Computed values

We ran PBEsol + harmonic transition-state theory on rescaled r²SCAN geometries and vibrations on chlorine interstitial migration in pentatitanium trisilicide (Ti₅Si₃) (P6₃/mcm, #193) (fastest direction: [001], at 1 bar HCl and 1 bar H₂, dilute limit, compound formation neglected) (remark: not checked against measurements; one saddle of the network is mostly a move of host atoms, with an assumed prefactor; beyond the dilute limit, so only a formal value) and found that its log10 of the permeability in atoms/(m s) (100 °C) is -9.3, its log10 of the permeability in atoms/(m s) (400 °C) is 2.1 and its log10 of the permeability in atoms/(m s) (800 °C) is 7.5.

We ran r²SCAN-D4//ωB97X-D3(BJ) on the gas-phase dissociation AsMe2(tBu) → AsMe(tBu) + CH3 (remark: not checked against measurements) and found that its bond dissociation energy at 0 K is 2.52 eV.

When Sn on Se's site in Ge4Se3S (P-1) (an ordered alloy, on the 2i site with 3 Ge neighbours at a mean 2.57 Å) is calculated with DD-RSH-CAM (remark: a further charge may be stable; a charge may not be stable), the highest stable charge is 4 e.

We ran r²SCAN with HSE06 band edges on arsenic at an interstitial site (Asᵢ) in zinc orthostannate (Zn₂SnO₄) (P4₁22, #91) (optimal growth conditions for doping, As at 0 eV on a chemical-potential scale where the pure element is 0) (remark: a lower state may be missing; an unsure finite-size correction; not checked against measurements) and found that its formation energy with Fermi level at valence band top (charge +4) is -4.68 eV, its formation energy with Fermi level at valence band top (charge +3) is -3.45 eV and its formation energy with Fermi level in mid gap is 1.46 eV.